Calculated properties

monoclinic HfO2 (P21/c), averaged over directions by r2SCAN + Boltzmann transport (3- and 4-phonon and isotope scattering) (remark: not checked against measurements; the host's anharmonic force constants fit less well than usual) -> lattice thermal conductivity κL at 300 K for a boundary mean free path of 20 nm 5.42 W/mK, lattice thermal conductivity κL at 300 K for a boundary mean free path of 100 nm 8.49 W/mK, lattice thermal conductivity κL at 300 K for a boundary mean free path of 1000 nm 11.7 W/mK
polar orthorhombic (Pca21) ZrO2 with Gd on 6.25% of the cation sites, Ce on 3.12% of the cation sites and compensating vacancies on 1.56% of the O sites, stress-free, one quasi-random Zr29Gd2CeO63 cell, uniform polarization reversal with the polar and spacer layers swapping roles by r²SCAN (remark: not checked against measurements) -> ferroelectric switching barrier 31.5 meV per formula unit, total energy change on polarization reversal with the dopant configuration frozen 20.2 meV per formula unit, ferroelectric polarization Ps along c, half of the total reversal 2P_s 42.5 μC cm⁻²
dissociative (e,2e) ionization of gas-phase As(SiH₃) to As⁺ and neutral SiH₃ by ωB97M-V//ωB97X-D3(BJ) (remark: not checked against measurements; an atom's spin-orbit lowering may be too small) -> thermodynamic energy threshold E_thr at 0 K 12.09 eV
the gas-phase ligand exchange SiH3N(CH3)2 + Zn(C2H5)2 → SiH2(CH2CH3)(N(CH3)2) + ZnH(C2H5) by PBE0-D3(BJ)//ωB97X-D3(BJ) (remark: not checked against measurements) -> 298 K activation enthalpy for the singlet channel measured from the separated-reactant asymptote 74.4 kJ mol⁻¹
missing O atom near the interface of amorphous Al₂O₃ with amorphous InGa₃Zn₂O₈, 2.6 Å into the amorphous InGa3Zn2O8 from interface 1, total charge 0, reaction: the O vacancy + H2 → 2 H on its cations by HSE06 (remark: one path at one site in one model; not checked against measurements) -> initial-state energy, EIS, with the lone neutral site and H₂ in the gas phase as the energy zero 0.44 eV, apparent reaction barrier measured from the isolated neutral site and gaseous H₂ 1.54 eV, energy of the final state with respect to the neutral site plus free H₂ 0.26 eV
diamond (Fd-3m) with 0.781% of the C atoms replaced by N (1.4×10²¹ cm⁻³), without spin-orbit coupling, r2SCAN cell size and shape kept as before doping, periodically spaced neutral dopants, local point group 3m by r²SCAN (remark: not checked against measurements) -> theoretical average energy above Ev of the dopant-induced gap band in the minority-spin channel 4.14 eV, theoretical bottom of the dopant-induced minority-spin band in the bandgap, referenced to the top of the valence band 3.82 eV, theoretical upper limit of the minority-spin band of impurity gap states above the valence-band maximum (VBM) 4.39 eV, band filling of the minority-spin impurity states in the gap 0.0 %, N character of the minority-spin in-gap impurity band 16 %, combined contribution of the sites adjacent to the N dopant to the spin-minority defect band in the gap 37 %
N vacancy near the interface of Si₃N₄ deposited on the polar faces of Al₀.₂₅Ga₀.₇₅N, 5.3 Å from the N-face Al₀.₂₅Ga₀.₇₅N (0001̄) interface (interface 2) into the amorphous Si₃N₄, bonded to 3 Si by HSE06 (remark: one site in one model; a metastable level; a lower state of another sort isn't counted; this method missed its lab check) -> defect transition level (0/-1) above EV of Al₀.₂₅Ga₀.₇₅N 2.88 eV, CTL (0/-1) depth below the Al₀.₂₅Ga₀.₇₅N CBM 0.84 eV, E(0/-1) − EV, with EV of amorphous Si₃N₄ 2.18 eV, Ec − E(0/-1), amorphous Si₃N₄ 2.27 eV
solid Hf(C5H5)(NMe2)2Cl, molecular crystal, sp. gr. P21/c, Z(primitive) = 4, assumed isotypic with the Ti analogue by rev-vdW-DF2 -> density 2.028 g cm⁻³, length of the crystallographic unique axis 11.127 Å